Calculated properties

Sn3Si2 (R-3m), neutral Sn vacancy (site 3 of 3), 30-atom cell, Sn-rich
functional: PBEsol
formation energy: 1.1 eV

W$_2$SSe$_3$ (No. 187), neutral Se on the W site (site 1 of 3), 36-atom cell, chemical potentials of the pure elements
functional: rev-vdW-DF2
remark: doubtful: it includes the strain energy of another functional's geometry
formation energy: 4.9 eV

elpasolite AlNaK$_2$F$_6$, neutral F vacancy, 40-atom cell, chemical potentials of the pure elements
functional: r2SCAN
formation energy: 7.2 eV

TiTaAl4 (Imma), neutral Ti-on-Ta antisite, 24-atom cell, from the pure elements
functional: MACE-MPA-0 (machine-learned potential)
formation energy: -0.6 eV